HSE06 hybrid DFT run on monoclinic BaBi2S3O3 (space group Cm, #8) finished: mean distance from O to its 2 nearest neighbours = 2.142 Å, mean distance from S to its 2 nearest neighbours = 2.563 Å
HSE06 hybrid DFT run on monoclinic KAgZn3SO3 (space group Cm, #8) finished: mean distance from O to its 2 nearest neighbours = 1.950 Å, mean distance from S to its 2 nearest neighbours = 2.238 Å